Computed values

- V9Ge2Si in P-4m2: DFT (PBE) E_f -0.38 eV per atom